First-principles data

Hg3BeTe4 (I-42m)
functional: r²SCAN+rVV10
volume per atom: 31.1 Å^3/atom

CuCd2GaTe4 (I-42m)
functional: r²SCAN+rVV10
volume per atom: 30.6 Å^3/atom